1. IrBe2Zn (Fm-3m): r2SCAN, from the Fermi surface mean plasma energy ħω_p 8.17 eV